PET-MAD-S 1.6 (machine-learned potential) run on In1 La2 Pt2 (space group P4/mbm, #127) finished: G_VRH = 28.06 GPa, Hill-averaged Young's modulus = 75.61 GPa, stiffness matrix element C11 = 104.7 GPa, stiffness matrix element C12 = 78.21 GPa, stiffness matrix element C13 = 63.67 GPa, stiffness matrix element C33 = 123.5 GPa
DFT-PBEsol run on Ca4GaP (space group P4/mmm) finished: bulk elastic modulus = 37 GPa
DFT-r2SCAN run on Ag12 Ga1 Sn3 (space group P4/mmm, #123) finished: electronic DOS in a window of about ±0.4 eV centered on the Fermi energy = 0.292 states/eV per atom
DFT-HSE06 run on MoRuNi (space group P21/m), (010) surface, 10.6 Å film finished: electronic DOS in a window of about ±0.2 eV centered on the Fermi energy = 0.657 states/eV per atom
HSE03+SOC run on Ag1 Nb1 S4 Ta1 (space group P3m1, #156) finished: electronic DOS in a window of about ±0.2 eV centered on the Fermi energy = 0.332 states/eV per atom
DFT (LDA) run on Al3 Ni2 Pd1(110) slab (space group P4/mmm, #123), 8.2 Å thick layer (remark: doubtful: it includes the strain energy of another functional's geometry) finished: surface energy = 1.75 J/m2
PET-OMat-S (machine-learned potential) run on Rh1 Si2 Ti2(001) slab (space group C2/m, #12), 7.9 Å thick layer finished: surface energy = 2.03 J/m2
DFT-HSE06 run on orthorhombic ZnSiN2, niobium substitutional on silicon (Nb_Si), 1/8 substitution finished: calculated widest DOS gap near the Fermi level EF = 2.837 eV, calculated energy gap between occupied and unoccupied states = 1.561 eV, net magnetic moment of the simulation cell (spin only) = 1 Bohr magnetons, largest local spin magnetic moment μ_spin = 0.503 Bohr magnetons
DFT (LDA) run on LN-type ZnSnO3, calcium substitutional on tin (Ca_Sn), 1/8 substitution finished: net magnetic moment of the simulation cell (spin only) = 1.999 Bohr magnetons, largest local spin magnetic moment μ_spin = 0.163 Bohr magnetons
DFT (LDA) run on Al11 La1 Pd1 (space group P-1, #2), neutral oxygen at an interstitial site (O_i), periodic cell with 26 atoms finished: electronic DOS in a window of about ±0.4 eV centered on the Fermi energy = 0.390 states/eV per atom
SCAN+rVV10 run on Mg3 Pd1 (space group P6_3/mmc, #194) finished: electronic DOS in a window of about ±0.2 eV centered on the Fermi energy = 0.433 states/eV per atom
DFT-PBEsol run on ZrIrP (space group Pnma), (100) surface, 16.2 Å film finished: surface energy = 2.68 J/m2
DFT-r2SCAN run on Co2 Ni3 Pd2(11-20) slab (space group R3m, #160), 3.9 Å thick layer finished: E_vac − EF = 4.45 eV
DFT (LDA) run on In1 Sn2 Y2(100) slab (space group P4/mbm, #127), 7.7 Å thick layer finished: E_vac − EF = 3.72 eV
DFT-r2SCAN run on In6 S2 Se3 (space group C2/m, #12), neutral sulfur vacancy (V_S), pure-element reservoirs, 33-atom supercell finished: energy of formation = 1.84 eV
MS1 run on Bi1 Br6 Cd1 Cs1 (space group P312, #149) finished: calculated smallest valence-to-conduction band gap at the same k-point = 3.855 eV
DFT-HSE06 run on Ti6CoCu5 (space group Cmm2), (010) surface, 19.4 Å film (remark: doubtful: it includes the strain energy of another functional's geometry) finished: surface energy = 1.77 J/m2
DFT-r2SCAN run on Na2Li2NpO5 (space group Cm), (010) surface, 9.0 Å film finished: EA = 2.37 eV
DFT-r2SCAN run on Co1 Nb1 Ta1(110) slab (space group Fmmm, #69), 8.5 Å thick layer finished: E_vac − EF = 4.17 eV
DFT-HSE06 run on Al3 Ru2 (space group I4/mmm, #139), gold substitutional on aluminum (Au_Al) (next to 6 Al and 8 Ru), 1/15 substitution finished: electronic DOS in a window of about ±0.4 eV centered on the Fermi energy = 0.188 states/eV per atom
DFT-r2SCAN run on S7 Se1 V1 W3 (space group P3m1, #156), neutral sulfur vacancy (Vac_S) (site 6 of 7), periodic cell with 36 atoms finished: electronic DOS in a window of about ±0.4 eV centered on the Fermi energy = 0.129 states/eV per atom, near-EF spin polarization = -43.00 %, net magnetic moment of the simulation cell (spin only) = 2.799 Bohr magnetons, largest local spin magnetic moment μ_spin = 0.929 Bohr magnetons
SevenNet-0 (machine-learned potential) run on F2 K1 N1 O1(100) slab (space group Pnma, #62), 3.4 Å thick layer finished: surface energy = 0.15 J/m2
SOGGA run on LiBa2AgP2 (space group P-6m2), Cd substituting for Li, 1 in 4 finished: energy of substitution = 0.88 eV
r2SCAN+D3(BJ) run on C4 Hf5 N1(100) slab (space group C2/m, #12), 14.1 Å thick layer finished: electronic DOS in a window of about ±0.2 eV centered on the Fermi energy = 0.307 states/eV per atom
DFT-r2SCAN run on CoPd (space group P-3m1), (10-10) surface, 4.6 Å film finished: electronic DOS in a window of about ±0.2 eV centered on the Fermi energy = 1.071 states/eV per atom, near-EF spin polarization = -56.11 %, largest local spin magnetic moment μ_spin = 2.146 Bohr magnetons
DFT-HSE06 run on Bi5 Sb7(010) slab (space group Cm, #8), 6.6 Å thick layer finished: EA = 4.28 eV
vdW-DF2 run on Co3 Rh1 Ru3(11-20) slab (space group R3m, #160), 3.9 Å thick layer finished: magnetic moment per atom = 0.67 Bohr magnetons per atom
DFT-r2SCAN run on Co8 Nb2 Ta1 W1 (space group P3m1, #156), neutral niobium vacancy (V_Nb) (next to 12 Co, 1 Nb and 3 Ta), periodic cell with 36 atoms finished: electronic DOS in a window of about ±0.4 eV centered on the Fermi energy = 1.058 states/eV per atom, near-EF spin polarization = -25.88 %, net magnetic moment of the simulation cell (spin only) = 38.88 Bohr magnetons, largest local spin magnetic moment μ_spin = 1.727 Bohr magnetons
DFT-HSE06 run on In2 Pd1 Y6 (space group P-62m, #189) finished: electronic DOS in a window of about ±0.4 eV centered on the Fermi energy = 1.036 states/eV per atom
DFT-r2SCAN run on C3 P2 Ti5 (space group R-3m, #166), boron substitutional on carbon (B_C) (site 1 of 2), 1/12 substitution finished: cell length a = 3.181 Å, cell length c = 41.66 Å, ⟨d⟩ from the doped site to its 6 NNs = 2.214 Å, relative change in mean atomic volume = 0.630 %
DFT-PBEsol run on Hg1 O2 Sr1, (11-20)-oriented film, t ≈ 12 Å, outermost Hg atoms replaced with Zn finished: mean NN distance = 2.037 Å, geometric thickness (center to center of the outermost atoms) = 9.194 Å, shortest interatomic distance between a substituted site and the remainder of the film = 1.755 Å
DFT-PBEsol run on C1 Ge2 Si5 (space group P3m1, #156), neutral carbon antisite on the silicon site (C_Si) (site 4 of 5), periodic cell with 32 atoms finished: electronic DOS in a window of about ±0.4 eV centered on the Fermi energy = 0.116 states/eV per atom